Simulation summary

Sc₂Zr₈O₁₉ (P-4m2, tetragonal) by DFT (r2SCAN) → refractive indices for light polarised (across c) 2.270, refractive indices for light polarised (along c) 2.175
La₂MoO₆ (I-42m, tetragonal) by DFT (r2SCAN) → refractive indices for light polarised (across c) 1.969, refractive indices for light polarised (along c) 1.969
Ca₄GeS₅ (I4, tetragonal) by DFT (r2SCAN) → refractive indices for light polarised (across c) 2.386, refractive indices for light polarised (along c) 2.373
ZnGaPS (R3m, rhombohedral) by DFT (r2SCAN) → refractive indices for light polarised (across c) 2.711, refractive indices for light polarised (along c) 2.653
Rb4CdV5O15Cl (P4) by DFT (r2SCAN) → refractive indices for light polarised (across c) 1.885, refractive indices for light polarised (along c) 1.667
In4Sn3O12 (P1) by DFT (r2SCAN) → refractive indices for light polarised (at θ = 75° from z and φ = −155° from x) 2.099, refractive indices for light polarised (at θ = 86° from z and φ = −64° from x) 2.099, refractive indices for light polarised (at θ = 15° from z and φ = 40° from x) 2.103
cinnabar-type mercuric oxide by r²SCAN and r²SCAN+rVV10 → refractive indices for light polarised (across c) 2.302, refractive indices for light polarised (along c) 2.559; vs experimental value: HgO (montroydite, Pnma): refractive index 2.5 (at 589 nm); HgO (montroydite, orthorhombic, Pnma): refractive index 2.5 (at 589 nm, single value)
HgGeS (P3m1, trigonal) by DFT (r2SCAN) → refractive indices for light polarised (across c) 3.487, refractive indices for light polarised (along c) 2.989